DFT results

Within HSE06, orthorhombic Bi2Ba2O5 (Ima2) (ε_biax = -1.5% in the (001) plane) is found to have a lattice parameter along the a axis of 15.77 angstrom, a unit cell dimension b of 6.481 angstrom, a c lattice constant of 6.840 angstrom, a crystallographic density Dx of 7.341 g/cm³, an average nearest-neighbor distance ⟨dNN⟩ of 2.192 angstrom and a minimum first-shell distance around Bi of 2.040 angstrom.
LaTaN2O (Fmmm) (+3% uniaxial strain along [100]) was studied in r²SCAN, where its lattice parameter along the a axis equals 8.153 angstrom, its unit cell dimension b equals 7.978 angstrom, its c lattice constant equals 8.227 angstrom, its crystallographic density Dx equals 9.033 g/cm³, its average nearest-neighbor distance ⟨dNN⟩ equals 2.159 angstrom and its minimum first-shell distance around O equals 2.092 angstrom.